First-principles data

Task: estimate the r2SCAN result for CFe₂GePu (space group #63).
Answer: resistivity times mean free path along worst axis 78.6 ×10⁻¹⁶ Ω m²

Q: What does r2SCAN give for CeMnS₃Tl (space group #62)?
A: The sizes of spin moments (with spin-orbit coupling, Ce) is 0.99 μB and the sizes of spin moments (with spin-orbit coupling, Mn) is 4.01 μB.

Task: estimate the r²SCAN+rVV10 result for Nb₃S₄Se₂ (space group #156).
Answer: volume 21.3 Å³ per atom

Task: estimate the r2SCAN result for Co₅HoP₃ (space group #62).
Answer: volume 11.9 Å³ per atom

Task: estimate the r2SCAN result for NiPb₃Tb₅ (space group #193).
Answer: bulk modulus 63 GPa

Q: What does r2SCAN give for MgAg2Sb (space group P4/mmm)?
A: The plasma frequency is 6.09 eV, the rms Fermi velocity is 11.3 ×10⁵ m/s, the resistivity times mean free path is 16.0 ×10⁻¹⁶ Ω m², the lowest plasma frequency is 5.73 eV, the highest plasma frequency is 6.76 eV and the resistivity times mean free path along best axis is 14.0 ×10⁻¹⁶ Ω m².

Q: What does r2SCAN give for BaF₈PaTl₂ (space group #119)?
A: The formation energy is -3.42 eV per atom.

Q: What does r2SCAN give for BaF₅In (space group #71)?
A: The bulk modulus is 57 GPa.

Task: estimate the r²SCAN+rVV10 result for AgAs₂AuSr₂ (space group #187).
Answer: mean Bader charge (Sr) 1.45 e, mean Bader charge (Ag) -0.27 e, mean Bader charge (Au) -0.70 e and mean Bader charge (As) -0.97 e

Q: What does r2SCAN give for Ba₂S₆ScTa (space group #14)?
A: The mean Bader charge (Ba) is 1.53 e, the mean Bader charge (Sc) is 1.87 e, the mean Bader charge (Ta) is 2.28 e and the mean Bader charge (S) is -1.20 e.

Q: What does r2SCAN give for Y3Sc2 (space group R-3m)?
A: The shear modulus is 25.7 GPa, the Young's modulus is 64.1 GPa, the Poisson ratio is 0.25, the density is 3.92 g/cm³, the hydrostatic bulk modulus is 42.3 GPa and the universal anisotropy index is 1.6.

Task: estimate the r2SCAN result for I₄O₂₀Tl₂U₃ (space group #2).
Answer: electron mass (along a) 13 m_e

Task: estimate the r²SCAN+rVV10 result for Ag₂Ba₃Sb₄Zn₂ (space group #164).
Answer: elastic constant (C11) 95.4 GPa, elastic constant (C12) 32.7 GPa, elastic constant (C13) 25.1 GPa, elastic constant (C33) 66.0 GPa, elastic constant (C44) 19.2 GPa and elastic constant (C14) -5.4 GPa

Q: What does r2SCAN give for InMg₂Pd₄Sn (space group #166)?
A: The mean Bader charge (Mg) is 1.61 e, the mean Bader charge (Pd) is -1.00 e, the mean Bader charge (In) is 0.42 e and the mean Bader charge (Sn) is 0.34 e.

Q: What does r²SCAN+U+rVV10 give for Br₆Cl₂In₂Mn (space group #12)?
A: The quadrupole coupling size (In) is 149 MHz, the highest NQR line (In) is 24.3 MHz, the field gradient Vzz (Cl) is 15.9 ×10²¹ V/m², the field gradient's asymmetry (Cl) is 0.46, the quadrupole coupling size (Cl) is 31.3 MHz and the highest NQR line (Cl) is 16.2 MHz.

Q: What does r²SCAN+U give for Al₂Np₂O₅ (space group #123)?
A: The sizes of spin moments (with spin-orbit coupling, Np) is 3.51 μB.

Task: estimate the r2SCAN result for YInAl (space group P-6m2).
Answer: permittivity at 633 nm (ε1) 4.3 and permittivity at 633 nm (ε2) 22

Q: What does r2SCAN give for AuIn₃Mg₃Pd₂ (space group #189)?
A: The width of hyperbolic range is 0.00 eV and the mean interband ε2 from 800 to 2500 nm is 52.

Task: estimate the r2SCAN result for GaPdScY (space group #38).
Answer: interband ε2 (0.5 eV) 39, interband ε2 (0.75 eV) 47, interband ε2 (1 eV) 44, interband ε2 (1.25 eV) 28, interband ε2 (1.5 eV) 19 and interband ε2 (2 eV) 18

Q: What does r2SCAN give for CrPdPt₃ (space group #12)?
A: The mean Bader basin volume (Cr) is 9.8 Å³, the mean Bader basin volume (Pd) is 14.1 Å³ and the mean Bader basin volume (Pt) is 16.8 Å³.

Task: estimate the r2SCAN result for Ir₅RhSc₆ (space group #65).
Answer: permittivity at 633 nm (ε1) -9.1 and permittivity at 633 nm (ε2) 12

Task: estimate the r2SCAN result for As₄Cu₁₂S₁₃ (space group #217).
Answer: band centre from the Fermi level (filled shells, S 3p) -4.04 eV

Task: estimate the r2SCAN result for Cu₃Si (space group #194).
Answer: unscreened plasma energy of free electrons 6.70 eV, least unscreened plasma energy over polarisations 5.94 eV, lowest plasmon 16.57 eV, sunlight absorbed by an opaque piece 40 %, daylight through a 10 nm film 45 % and width of hyperbolic range 0.00 eV

Task: estimate the r²SCAN+U result for FeNa₂O₄ (space group #63).
Answer: electrons per atom (filled shells, Fe 3d) 5.7, band centre from the valence band top (filled shells, Fe 3d) -5.07 eV, electrons per atom (filled shells, O 2p) 4.8 and band centre from the valence band top (filled shells, O 2p) -2.46 eV